DFT (r2SCAN) predicts that Si-doped In2O3 (Ia-3, 4.8×10²⁰ cm⁻³, 1.56% of In sites substituted) (periodic array of neutral dopants, site beside 6 O, at the undoped r2SCAN lattice, a competing form, moved to the site beside 6 O, site symmetry 2) (remark: not checked against measurements) has an energy relative to the preferred form with site symmetry -3 of 0.10 eV, a mean nearest-neighbor distance of Si of 2.024 Å, a shortest nearest-neighbor distance of Si of 1.692 Å, a longest nearest-neighbor distance of Si of 2.684 Å and a displacement of Si from the lattice site of 0.31 Å.